Simulation summary

When the gas-phase dissociative electron attachment e⁻ + Ir(EtCp) → Ir⁻ + EtCp is calculated with CCSD(T)//ωB97X-D3(BJ) (remark: not checked against measurements; some of this molecule's thresholds have a large triples correction), the 0 K thermochemical threshold energy is 1.45 eV.
We ran HSE06 on r²SCAN geometries on an In atom (bonded to 6 O; 2.72 Å from the defect) at interstitial H (charge +1; as a hydroxyl; nearest metals Ga at 2.3 Å, Ga at 2.6 Å, In at 2.7 Å, Ga at 2.9 Å and Ga at 3.1 Å) in amorphous InGaZnO4 of low density (4.75 g/cm³) (remark: such values missed their lab check, which had only other elements; a learned potential made the glass; includes a lasting rearrangement of the glass) and found that its quadrupole coupling constant C_Q of ¹¹⁵In is -67 MHz.
We ran a collision-limit estimate on ωB97M-V//PBE0-D3(BJ) on the gas-phase reaction BiMe2(SiMe3) → BiMe2 + SiMe3 (remark: not checked against measurements) and found that its log₁₀ of the upper-bound high-pressure-limit rate coefficient in s⁻¹ at 200 °C is -6.6, its log₁₀ of the upper-bound high-pressure-limit rate coefficient in s⁻¹ at 300 °C is -2.2 and its log₁₀ of the upper-bound high-pressure-limit rate coefficient in s⁻¹ at 400 °C is 0.9.
We ran HSE06 + Boltzmann transport with a constant mean free path on La₃Pd₄ (#148) (r2SCAN structure) (remark: not checked against measurements) and found that its Δρ⊥/ρ0 (orbital, averaged over three axes, Bλ = 100 T·nm) is 3.5 %, its Δρ⊥/ρ0 (orbital, averaged over three axes, Bλ = 1000 T·nm) is 87 %, its longitudinal orbital magnetoresistance Δρ/ρ at Bℓ = 100 T nm, averaged over three axes is 1.9 % and its longitudinal orbital magnetoresistance Δρ/ρ at Bℓ = 1000 T nm, averaged over three axes is 39 %.
When MoF6 adsorbed on clean Cu(100) (1.01 nm² cell) is calculated with RPBE//r²SCAN+rVV10 (remark: not checked against measurements), the adsorption energy of the intact molecule, negative when bound is -0.32 eV.
We ran r²SCAN+rVV10 on the reaction SiH3CH3(g) → SiH2CH3* + H* (dissociative adsorption) at the two atoms of one dimer (bare Si and bare Si) on clean 2×1-reconstructed Si(001) surface with one Ge atom at the nearest like surface site to which the reaction site is not bonded (2.36 nm² cell) and found that its R(Si-Si) in the transition-state geometry, new bond is 2.79 Å, its TS distance between the H and Si atoms that become bonded is 1.59 Å, its TS bond length of the Si–H bond that is cleaved is 1.75 Å and its lower bound on the imaginary mode frequency at the first-order saddle point is 146 cm⁻¹.
We ran PBEsol on r²SCAN geometries on Nb on Hf's site (2.9 Å into the monoclinic HfO2(010) from the electrode's outer plane; nearest its centre are Nb at 0.0 Å, O at 1.8 Å and O at 1.9 Å) in a stack of monoclinic HfO2(010) between TiN(001) electrodes with 3.7 more O per nm² (remark: atoms' shifts narrowly missed their lab check; one small model of the interface) and found that its initial-state O 1s binding energy shift due to the defect, for a single atom 3.5 Å from the defect centre is 0.06 eV, its initial-state Ti 2p binding energy shift due to the defect, for a single atom 3.6 Å from the defect centre is -0.17 eV and its initial-state Ti 2p binding energy shift due to the defect, for a single atom 3.7 Å from the defect centre is -0.08 eV.
We ran DFT-HSE06 on an O atom (bonded to 3 Al at 1.78 to 1.82 Å; 2.9 Å from the defect's centre; 1.5 Å into the amorphous Al2O3 from the interface) at an O vacancy with added N (charge 0; spin moment 1 μB; 0.6 Å into the amorphous InGaZnO4 from the interface) in a stack of non-crystalline Al₂O₃ layer over a non-crystalline InGaZnO₄ underlayer (remark: one small model of the interface) and found that its ground-state intrinsic atomic orbital charge q_IAO of O is -0.91 e.
We ran harmonic transition-state theory on rev-vdW-DF2 on *(CH₃)₃CNH + *O → *(CH₃)₃CN + *OH on Mo(110) (remark: this method missed its lab check on barriers) and found that its 200 °C forward rate constant per site at unit coverages, log10(k/s⁻¹) is 4.5, its 300 °C forward rate constant per site at unit coverages, log10(k/s⁻¹) is 6.0, its 400 °C forward rate constant per site at unit coverages, log10(k/s⁻¹) is 7.1 and its log₁₀(k_−1/s⁻¹), reverse step, per site with θ = 1 for each reacting adsorbate, T = 300 °C is 5.4.
We ran DFT-r2SCAN on Lu-doped layered hexagonal GaN (33.3% of cation sites, layers held flat) (stress-free, one quasi-random Ga32Lu16N48 cell) (remark: not checked against measurements) and found that its cell length a is 3.510 Å and its unit-cell dimension along the c axis is 4.714 Å.
We ran r²SCAN+rVV10 on ZnCl2 adsorbed on bare wurtzite ZnO(10-10) (coverage 0.75 per nm², intact) (remark: not checked against measurements) and found that its binding energy to the surface (negative if bound) is -2.93 eV.
We ran r²SCAN+rVV10 on a parallel-aligned GaS homobilayer with AbbA-BccB stacking order (sites lettered from the bottom, anions in capitals, doped by two symmetric gates, carriers at 300 K, atoms held fixed, steps are vacuum above minus below, each extrapolated to the plane midway between the outermost atoms) (remark: this method missed its lab check) and found that its ΔV at nh = 3×10¹³ cm⁻² is -6.1 mV, its ΔV at nh = 1×10¹³ cm⁻² is -8.5 mV, its ΔV at nh = 0.3×10¹³ cm⁻² is -9.7 mV, its Δφ at zero carrier concentration is -10.3 mV, its potential step at an n-type carrier density of 0.3×10¹³ cm⁻² is -9.4 mV and its potential step at an n-type carrier density of 1×10¹³ cm⁻² is -7.7 mV.
When the gas-phase reaction W(SiMe3)F5 → WF5 + SiMe3 is calculated with a collision-limit estimate on CCSD(T)//PBE0-D3(BJ) (remark: not checked against measurements), the log₁₀ of the upper-bound high-pressure-limit rate coefficient in s⁻¹ at 200 °C is -1.3, the log₁₀ of the upper-bound high-pressure-limit rate coefficient in s⁻¹ at 300 °C is 2.4 and the log₁₀ of the upper-bound high-pressure-limit rate coefficient in s⁻¹ at 400 °C is 5.0.
When a neutral Sb atom on Ge's site in (2×1) phase of Cl-covered Ge(001) (1.28 nm² cell) is calculated with rev-vdW-DF2//r²SCAN+rVV10 (remark: r2SCAN+rVV10 missed its lab check; its electronic state is in doubt), the energy change on moving the atom from the ninth layer to the top layer is -0.06 eV.
We ran r²SCAN+rVV10 with PBEsol's Born charges and ε∞ on anatase TiO2 with 2 Al for Ti and 1 Mo for Ti in 16 formula units (lowest arrangement found, stress-free, space group P-4m2, the ideal anatase cell's axes a ≤ b, single domain at 0 K and fixed strain) (remark: this method missed its lab check) and found that its b-axis relative permittivity between −1 and +1 MV/cm is 43.7, its induced polarisation along the b axis at 1 MV/cm is 3.78 μC/cm² and its energy stored per unit volume in a 1 MV/cm field parallel to b is 1.87 J/cm³.
We ran PBE0-D3(BJ)//ωB97X-D3(BJ) on gaseous MoFCl (name: chlorofluoromolybdenum) (remark: not checked against measurements) and found that its IE_v is 8.97 eV, its adiabatic ionization potential is 8.74 eV, its vertical electron affinity is 1.20 eV, its EA_adiab is 1.91 eV and its VDE (anion) is 2.45 eV.
We ran r²SCAN on r²SCAN+rVV10 geometries on one H2 molecule in organosilicate glass (SiCOH) in porous form (methyl:Si = 2:3, cell formula Si₂₇C₁₈O₄₅H₅₄) (remark: not checked against measurements; the glass is a bond-switching model; in some cells a lower path may be missing, or the gas only turns or shifts at the saddle, or the top is approximate, as no saddle converged, or one of the path's saddles is unconfirmed, so the barrier may be too low) and found that its energy barrier for permeation from the gas phase to the highest saddle point on the most favourable path through the glass, median across 5 simulation cells is 0.00 eV and its energy barrier for diffusion along the easiest path through the glass (highest point minus lowest-energy site, median of 5 supercells) is 0.03 eV.
When RuF₅ adsorbed on the Al-terminated RuAl(100) surface is calculated with detailed balance with unit sticking on optB88-vdW//rev-vdW-DF2 (remark: the same calculation in rev-vdW-DF2 missed its lab check on binding energies), the common logarithm of the desorption rate coefficient k_des in s⁻¹ at 200 °C is -78.6, the common logarithm of the desorption rate coefficient k_des in s⁻¹ at 300 °C is -61.7 and the common logarithm of the desorption rate coefficient k_des in s⁻¹ at 400 °C is -49.8.
We ran DFT-r2SCAN on Ru (100) (#225) (17.0 Å slab, relaxed in the 1×1 cell, cut between atomic planes 1.89 Å apart, for the Ru atom 1.75 Å below the outermost atom) (remark: r2SCAN probably overstates the clean faces' magnetism) and found that its outward displacement from the ideal bulk position is 0.03 Å, its in-plane shift Δr∥ from the bulk lattice site is 0.00 Å, its QTAIM atomic charge is 0.05 e and its minimum Ru-Ru distance is 2.578 Å.
We ran DFT-HSE06 on Au incorporated on the Si sublattice (AuSi) in β-N₄Si₃ (charge 0, spin 1/2, about C1 symmetry, nucleus: N with 2 Si at 1.73 to 1.74 Å and 1 Au at 2.05 Å, 3.05 Å from the atom with the most spin) (remark: the ground state is unsure) and found that its ¹⁴N Fermi contact hyperfine constant is 13.0 MHz, its dipolar hyperfine coupling T of ¹⁴N (A∥ = A_iso + 2T) is 6.77 MHz, its atomic spin population (Voronoi partitioning) is 0.106 electrons, its integrated s spin density inside the atomic PAW sphere is 0.006 electrons and its PAW-sphere p spin population of the atom is 0.074 electrons.
We ran rev-vdW-DF2 + harmonic transition-state theory on inward C diffusion at Nb(110) (1.6 C atoms/nm², from its most stable site on the surface to that up to 2.15 Å deep) and found that its log₁₀ rate constant (s⁻¹) at 200 °C is 1.5, its log₁₀ rate constant (s⁻¹) at 300 °C is 3.5 and its log₁₀ rate constant (s⁻¹) at 400 °C is 4.9.
We ran ωB97M(2) with measured sublimation enthalpies on the reaction Rh(Me-amd)(CO)2(g) → Rh(s) + 1/2 CH3NC(CH3)NCH2(g) + HCN(g) + 2 CO(g) + CH4(g) (Me-amd: N,N'-dimethylacetamidinate) (remark: the same calculation in ωB97M-V missed its lab check) and found that its ΔH_rxn(298 K) is 1.62 eV.
When a silicon–oxygen divacancy (VSi–VO) in hafnon (HfO₄Si) (charge -3, spin 1/2, about Cs symmetry, nucleus: O with 2 Hf at 1.92 to 1.98 Å, 4.51 Å from the atom with the most spin) is calculated with r²SCAN on HSE06 geometries, the ¹⁷O quadrupole coupling constant is 1.59 MHz and the atomic spin population (Voronoi partitioning) is 0.038 electrons.
We ran ωB97M-V/C-PCM//B3LYP-D4 on the aqueous cleavage of the Si-Si bond of SiH2(OH)-SiH2OH (a cluster model of silicon) by OH⁻ (3 further explicit waters, etchant at 1 mol/L, associative path) (remark: this method missed its lab check) and found that its product-complex free energy at 25 °C, referenced to the free reactants is -154.8 kJ/mol.